DFT results

We ran HSE06 (VASP, unrelaxed) on the Al_Si defect coordinated to 3 Ge and 1 Si at site 1 in plane 3 of Si₀.₅Ge₀.₅/a-Ti₀.₅₀(Si,Ge)0.50 junction sample 4 and found that its dopant segregation energy referenced to the bulk is -0.77 eV and its change in electron Schottky barrier height is 0.453 eV.

We ran HSE06 (VASP, unrelaxed, k points: 2, spin orbit: False) on the Sn-doped a-Mo₀.₃₃Si₀.₆₇/Si contact (sample 3, dopant on Si site 1 in plane 4, with 4 Si neighbors) and found that its dopant segregation energy referenced to the bulk is 0.28 eV and its change in electron Schottky barrier height is -0.014 eV.

We ran r²SCAN (our DFT code, on VASP's structure) on a-Ti₀.₆₂(Si,Ge)0.38/Si₀.₅Ge₀.₅ contact sample 3 with Se incorporated on Ge site 3 (layer 3, neighbouring atoms: 1 Ti, 1 Ge, 2 Si) and found that its dopant segregation energy referenced to the bulk is -2.01 eV and its change in electron Schottky barrier height is -0.470 eV.

When B for Si in plane 1 (site 2, with 2 Ti and 3 Si as neighbours) at a contact of amorphous Ti0.50Si0.50 on Si, sample 16 is calculated with HSE06 with spin–orbit coupling, the dopant segregation energy referenced to the bulk is -0.5 eV and the change in electron Schottky barrier height is -0.183 eV.